Simulation summary

At the r2SCAN meta-GGA level, a Zn atom (bonded to 5 O; 3.57 Å from the defect) at an O vacancy with one H 3.7 Å away (charge -1; as H on metal; the missing O was bonded to 1 Ga and 3 Zn; the metals nearest to the vacant site are Ga at 1.3 Å, Ga at 1.7 Å, Zn at 2.3 Å, Zn at 3.3 Å and Zn at 3.4 Å) in amorphous In-Ga-Zn oxide (In:Ga:Zn = 1:3:6) (remark: such values missed their lab check; a learned potential made the glass; metals trap two of the electrons, and in HSE06 such forms are almost never as stable as charge +1) shows a ⁶⁷Zn NQCC (C_Q) of -25.3 MHz and a η$_Q$ of 0.41. According to LAK on r²SCAN geometries, a Zn atom (bonded to 5 O; to 4 O without the defect; 2.57 Å from the defect) at interstitial H (charge -1; as a hydroxyl; nearest metals Zn at 2.3 Å, Zn at 2.4 Å, Zn at 2.6 Å, Ga at 2.8 Å and Ga at 3.5 Å) in amorphous In-Ga-Zn oxide (In:Ga:Zn = 1:2:1) (remark: such values missed their lab check; a learned potential made the glass; metals trap two of the electrons, and in HSE06 such forms are almost never as stable as charge +1; includes a lasting rearrangement of the glass) has a ⁶⁷Zn NQCC (C_Q) of -20.6 MHz. At the LAK on r²SCAN geometries level, a Zn atom (bonded to 4 O; 3.88 Å from the defect) at an O vacancy with one H 2.1 Å away (charge -1; as H on metal; the missing O was bonded to 2 In and 1 Ga; the metals nearest to the vacant site are Ga at 1.5 Å, In at 1.7 Å, In at 2.3 Å, Ga at 3.8 Å and In at 3.9 Å) in In-Ga-Zn oxide (amorphous, 2:1:1 metal atomic ratio) (remark: such values missed their lab check; a learned potential made the glass; metals trap two of the electrons, and in HSE06 such forms are almost never as stable as charge +1) shows a ⁶⁷Zn NQCC (C_Q) of 15.3 MHz. At the r2SCAN meta-GGA level, a Zn atom (bonded to 4 O; 3.72 Å from the defect) at an O vacancy holding two H (charge 0; as two H on metals; the missing O was bonded to 1 In and 3 Zn; nearest metals Zn at 1.9 Å, Zn at 2.0 Å, In at 2.1 Å, Zn at 2.7 Å and Zn at 2.9 Å) in a-InZnO (In:Zn = 1:2) (remark: such values missed their lab check; a learned potential made the glass) shows a ⁶⁷Zn NQCC (C_Q) of 35.0 MHz and a η$_Q$ of 0.12.